Calculated properties

Crystal; Case; Theory; Maximum attractive force on the departing I atom [eV/Å]; Outward z-displacement of I at max. force [Å]; θ_exit (from the surface normal, as the I comes clear) [deg]; Surface-parallel component of the I kinetic energy at escape [eV]; Kinetic energy Ek of the slab as the iodine atom comes free of the surface [eV]; Maximum slab-atom displacement d_max as the I clears the surface [Å]
I-substituted H:Si(100)-(2×1) (6.8 I/nm² replacing H, originally one H per dimer atom); recoil ejection of I from the surface, single recoil event of 3.732 eV, outermost I knocked outward at 0° to the surface normal, 1 I-Si bond to the substrate, 1.18 nm² supercell at 0 K; r2SCAN molecular dynamics; 1.88; 0.71; 2; 0.00; 0.55; 0.29